At the r2SCAN+rVV10 level, a proton bound to O at the 180° domain wall on (11-20) in R3c LiTaO3 (the Y wall, charge +1, defect at (0.625, 0.875, 0.25) of the non-polar parent's rhombohedral cell, one defect per 81 Å² of wall) (remark: the defect changes its form as the wall passes) shows a shortest H bond length at the most stable site at the domain wall of 0.99 Å, a H Bader charge at the energetically favored wall site of 0.60 e, a shortest bond length of H in the energetically favored domain of 0.99 Å and a Bader charge of H in its preferred domain of 0.61 e.

At the r2SCAN+rVV10 level, anatase TiO2 with 4 interstitial H and 1 Ti vacancy in 16 formula units (most stable of the configurations tested, unstressed P4̄ structure) (remark: not checked against measurements) shows a shortest H–X bond (X = any bonded atom) of 0.993 Å and a H-site ECoN of 1.